Calculated properties

alpha-cristobalite SiO₂ (101) surface carrying 4.9 × 10¹⁴ single silanols/cm², gain peak (mostly the antisymmetric deformation of CH3 bonded to O) in the infrared difference spectrum (after less before, reacting groups only, field normal to the surface, 20 cm-1 line width) of the step O-HfCl3* + MeOH → O-HfCl2(OMe)* + HCl (earlier: HfCl4 binds at O-H and loses Cl as HCl), cell covering 1.6 square nanometres
functional: r2SCAN+rVV10
remark: such values missed their lab check in r2SCAN+rVV10; the product may have lower forms
harmonic wavenumber: 1486 cm-1